Calculated properties

Crystal & Space group & Theory & Result \\
\hline
Ni$_2$BiSb & P$\bar{6}$m2, No. 187 & SevenNet-0 (machine-learned potential) & shear modulus (VRH average) 27.51 GPa; E$_{VRH}$ 75.85 GPa; C11 141.1 GPa; C12 93.74 GPa; C13 78.60 GPa; C33 151.4 GPa \\
ordered InAs$_{0.25}$P$_{0.75}$ & P$\bar{4}$3m, No. 215 & r²SCAN & shear modulus (VRH average) 33.19 GPa; E$_{VRH}$ 85.17 GPa; C11 94.15 GPa; C12 51.11 GPa; C44 44.37 GPa \\